DFT results

r2SCAN meta-GGA predicts that ZrVC2 (space group P4/mmm) has a heat of formation of -0.59 eV per atom.
DFT-LDA gives PbSrHfZrO6 (space group F-43m, #216) a heat of formation of -3.28 eV per atom.
r2SCAN meta-GGA gives TiNbN2 (space group I4_1/amd, #141) a heat of formation of -1.57 eV per atom.
GGA-PBE predicts that Nd2Zn3Tl3 (space group Pmmm, #47) has a heat of formation of -0.20 eV per atom.
GGA-PBE gives InBGe (space group P6_3/mmc, #194) a heat of formation of 0.43 eV per atom.
GGA-PBE predicts that Ho2MnCo2Al (space group Amm2, #38) has a heat of formation of -0.25 eV per atom.
LAK gives BaGeCO (space group P3m1, #156) (remark: doubtful: it includes the strain energy of another functional's geometry) a heat of formation of -0.65 eV per atom.
DFT-LDA predicts that Cd3CSe (space group Pmmm, #47) (remark: doubtful: it includes the strain energy of another functional's geometry) has a heat of formation of 0.57 eV per atom.